{"formula": "monoclinic HfO2", "sg": "P21/c", "case": "Ni on Hf's site, charge +1, spin 1/2, about C1 symmetry, nucleus: Hf with 7 O at 2.04 to 2.37 Å, 2.37 Å from the atom with the most spin", "xc": "DD-PBE0 on HSE06 geometries", "remark": "hardly checked against measurements for such a metal; a lower, rearranged state exists; the ground state is unsure; the isotropic part lacks core polarization", "isotropic ¹⁷⁷Hf hyperfine coupling a [MHz]": -10.7, "axial ¹⁷⁷Hf hyperfine coupling b (A∥ = a + 2b) [MHz]": -0.47}